Calculated properties

At the r²SCAN level, Vac_Zn^× in As4BeGe2Zn (#82) (Zn-rich) shows a formation energy of 2.43 eV.
At the r²SCAN level, Vac_Ge^× in Ca15Ge9O32 (#1) (Ge-rich) shows a formation energy of -0.22 eV.
According to r2SCAN+rVV10, a neutral Cu vacancy in NaCuTe (P63/mmc) (Cu-rich) has a formation energy of -0.44 eV.
According to r²SCAN, Vac_O^× in Ac2Hf2O7 (#227) (O-rich) has a formation energy of 7.11 eV.
According to r²SCAN, a neutral Co vacancy in Mn4Co4Ni4GeSi3 (P-43m) (Co-rich) has a formation energy of 0.10 eV.
According to r²SCAN, a neutral Ni vacancy in NiPdSi (P4/nmm) (Ni-rich) has a formation energy of 1.40 eV.
At the r²SCAN level, Vac_Mg^× in B23BeMg8Rh4 (#6) (Mg-rich) shows a formation energy of 2.40 eV.
According to r2SCAN+rVV10, a neutral Se vacancy in Ra9Hg2Se9 (I4/mmm) (Se-rich) has a formation energy of 3.52 eV.